[transition-state theory on r2SCAN+rVV10] SiO₂ in non-crystalline form, one NH3 molecule, at one cell's bottleneck, in a ring of 9 Si and 9 O atoms, centred 2.48 Å from the nearest atom of the undisturbed glass, closest contact H to O 2.27 Å (remark: not checked against measurements; a learned potential made the glass; uncertain by an order of magnitude or more; a real film may be far more permeable): log10 of the permeability in mol/(m s Pa) (that cell's, dilute gas, 200 °C) = -15.0, log10 of the permeability in mol/(m s Pa) (that cell's, dilute gas, 400 °C) = -14.8, log10 of the permeability in mol/(m s Pa) (that cell's, dilute gas, 900 °C) = -14.5
[transition-state theory on r2SCAN on r2SCAN+rVV10 geometries] organosilicate glass (SiCOH) with CH3/Si = 2/3 (Si₂₇C₁₈O₄₅H₅₄ model), one Ne atom (remark: not checked against measurements; the glass is a bond-switching model; uncertain by an order of magnitude or more; a real film may be far more permeable; in some cells a lower path may be missing, or the top is approximate, as no saddle converged): log10 of the permeability in mol/(m s Pa) (dilute gas, 25 °C, median over 5 cells) = -14.9, log10 of the permeability in mol/(m s Pa) (dilute gas, 200 °C, median over 5 cells) = -14.2, log10 of the permeability in mol/(m s Pa) (dilute gas, 400 °C, median over 5 cells) = -13.8